First-principles data

When a (112̄0) slab of NiCuAl₃ (R3m, rhombohedral) (8.3 Å film) is calculated with PBEsol, the DOS near EF (about ±0.2 eV) is 0.488 states/eV per atom.